## bare TiN(100), reaction Ru(tmm)(CO)3 → Ru(tmm)(CO)2* + CO* (Ru(tmm)(CO)3 = tricarbonyl(trimethylenemethane)ruthenium) at a full inhibitor layer of butylsilane (bound by SiH3(nBu) → SiC4H11* + ½ H2; 5.6 per nm²), less one molecule per cell,, 1.78 nm² cell, gas at 10 Pa
transition-state theory on optB88-vdW//r²SCAN+rVV10 results
remark: not checked against measurements; an unconfirmed saddle; with estimated vibrations
Arrhenius E_a of the reaction from the adsorbed state at 250 °C: 1.94 eV
log10 of the forward rate constant from the adsorbed state (s⁻¹) at 250 °C: -7.4
common logarithm of the rate coefficient for the reverse process (per second) at 250 °C: 9.6
log10(forward TOF / s⁻¹) at 250 °C, without the back reaction: -15.0

## amorphous HfO2 with 6.7×10¹⁴ OH/cm², reaction O-H* + Hf(NO3)4 → O-Hf(NO3)3* + HNO3 at a full inhibitor layer of aniline (bound by aniline + OH* → C6H6N* + H2O; 4.2 per nm²), less one molecule per cell,, 1.19 nm² cell, gas at 10 Pa
transition-state theory on HSE06-D3(BJ)//r²SCAN+rVV10 results
remark: not checked against measurements; from a constrained structure, not a true saddle; one patch of a glass that a learned potential made; with estimated vibrations
Arrhenius E_a of the reaction from the adsorbed state at 250 °C: 0.65 eV
log10 of the forward rate constant from the adsorbed state (s⁻¹) at 250 °C: 3.8
decadic logarithm of the reaction probability per incident molecule at 250 °C: -7.4

## amorphous SiO2 with 4.1×10¹⁴ OH/cm², reaction [C8H18O3P]* + Ru(tmm)(CO)3 → [C8H18O3P]Ru(tmm)(CO)2* + CO (Ru(tmm)(CO)3 = tricarbonyl(trimethylenemethane)ruthenium) at a full inhibitor layer of octylphosphonic acid (bound by OctPO3H2 + OH* → PC8H18O3* + H2O; 4.1 per nm²), 1.45 nm² cell, gas at 10 Pa
transition-state theory on HSE06-D3(BJ)//r²SCAN+rVV10 results
remark: not checked against measurements; from a constrained structure, not a true saddle; one patch of a glass that a learned potential made; the slab has a lower form; with estimated vibrations
Arrhenius E_a of the reaction from the adsorbed state at 250 °C: 4.63 eV
log10 of the forward rate constant from the adsorbed state (s⁻¹) at 250 °C: -32.6
decadic logarithm of the reaction probability per incident molecule at 250 °C: -46.0

## bare tungsten(110), reaction C6H5S* + H2O → PhSH + OH* at a full inhibitor layer of benzenethiol (bound by PhSH → C6H5S* + ½ H2; 2.0 per nm²), 1.48 nm² cell, gas at 10 Pa
transition-state theory on optB88-vdW//r²SCAN+rVV10 results
remark: r2SCAN+rVV10 missed its lab check on layers' densities and losses
Arrhenius E_a of the reaction from the adsorbed state at 250 °C: 0.79 eV
log10 of the forward rate constant from the adsorbed state (s⁻¹) at 250 °C: 3.7
common logarithm of the rate coefficient for the reverse process (per second) at 250 °C: 11.7
Arrhenius activation energy for product desorption into the gas phase at 250 °C: 2.55 eV
log10 of the first-order rate constant for desorption of the gaseous product in s⁻¹ at 250 °C: -4.7
decadic logarithm of the reaction probability per incident molecule at 250 °C: -25.2